Ti2Al3 (space group P4/m, tetragonal), Ga(Al) center (next to 6 Al and 6 Ti), on 1 of 24 sublattice sites by r²SCAN -> density of states within about 0.4 eV of the Fermi level 0.558 states/eV per atom
La3Ir3Ga2 (space group P21/m), neutral Ir vacancy (8-fold site), 32-atom cell by SOGGA -> density of states within about 0.4 eV of the Fermi level 0.693 states/eV per atom